Simulation summary

Q: What does r2SCAN give for an AgBi3Br2O4(110) slab (space group Amm2, no. 38) (7.8 Å thick layer) (remark: doubtful: it includes the strain energy of another functional's geometry)?
A: The surface energy is 0.59 J m-2.

Task: estimate the r2SCAN result for the (110) surface of Al2SiTe (space group I-42d) (14.7 Å film).
Answer: surface energy 0.74 J m-2

Task: estimate the PBEsol+D3(BJ) result for the (11-20) surface of Ca2LaBiO6 (space group R-3) (6.0 Å film) (remark: doubtful: it includes the strain energy of another functional's geometry).
Answer: surface energy 1.33 J m-2

Q: What does r2SCAN give for an AlFeO4(100) slab (space group I41md, no. 109) (9.3 Å thick layer) (remark: not the ground state; doubtful: it includes the strain energy of another functional's geometry)?
A: The surface energy is 0.96 J m-2.

Q: What does PBEsol give for an AsBa2BiCd(100) slab (space group Cmc21, no. 36) (9.4 Å thick layer)?
A: The surface energy is 0.65 J m-2.

Task: estimate the MEAM (force field) result for a CoV7(100) slab (space group I4/mmm, no. 139) (8.2 Å thick layer).
Answer: surface energy 2.49 J m-2

Q: What does PBEsol give for a P2Pt2SrY(11-20) slab (space group P-3m1, no. 164) (6.1 Å thick layer)?
A: The surface energy is 1.39 J m-2.

Task: estimate the HSE06 result for an As2TiZr(11-20) slab (space group P63mc, no. 186) (3.7 Å thick layer) (remark: doubtful: it includes the strain energy of another functional's geometry).
Answer: surface energy 1.04 J m-2